We ran r2SCAN on CrMn3Ni12 (space group P4/mmm) and found that its μ_0M_s is 1.32 T and its Fermi-level spin polarization is 0.0 %.
When rhombohedral HfW₂Fe₉ (space group R3̄m) is calculated with r2SCAN, the μ_0M_s is 1.53 T and the Fermi-level spin polarization is 15 %.
We ran r2SCAN on tetragonal La₃Cu₂In (space group P4/mmm) and found that its μ_0M_s is 0.037 T and its Fermi-level spin polarization is 17 %.
We ran r2SCAN on hexagonal BaPuN₂ (space group P6₃/mmc) and found that its μ_0M_s is 0.65 T and its Fermi-level spin polarization is 100 %.
When monoclinic Fe₃Ni₆Al (space group P2₁/m) is calculated with r2SCAN, the μ_0M_s is 1.26 T and the Fermi-level spin polarization is -48 %.
When orthorhombic CuMg₁₄MnO₁₆ (space group Pmmm) is calculated with r²SCAN+U, the μ_0M_s is 0.16 T and the Fermi-level spin polarization is 100 %.
We ran r²SCAN+rVV10 on Cs2NaAmI6 (space group Fm-3m) and found that its μ_0M_s is 0.15 T.
We ran r²SCAN+rVV10 on monoclinic Tl₅NpSe₄ (space group C2/m) and found that its μ_0M_s is 0.15 T and its Fermi-level spin polarization is 48 %.